We ran DFT-PBE on Cd3Be2S5 (R3m) and found that its electron effective mass is 0.20 electron masses.

We ran DFT-PBEsol on Na4SnO3 (Cc) ((100) in-plane biaxial strain of -2.4%, no out-of-plane cell relaxation) and found that its electron effective mass is 1.43 electron masses.